r2SCAN+rVV10 gives a free-standing Hf<sub>0.5</sub>Zr<sub>0.5</sub>O<sub>2</sub> slab (parent phase: antipolar orthorhombic Pbca, orientation: (210), cation layers: 3) (indexed on a 10.0 × 5.2 × 5.1 Å cell, Hf and Zr in alternate planes, bare) (remark: not checked against measurements; it may have no barrier to the lower form; only metastable) an energy relative to the most stable structure found for this film of 197 meV per cation.